Calculated properties

According to rev-vdW-DF2, CH3 adsorbed at Ru(0001) with 1.9 nm⁻² of pre-adsorbed chd (1.59 nm² cell, chd: 1,3-cyclohexadiene) has a shortest C-Ru distance (adsorbate C, surface Ru) of 2.30 Å and an adsorbate C–H bond length of 1.12 Å.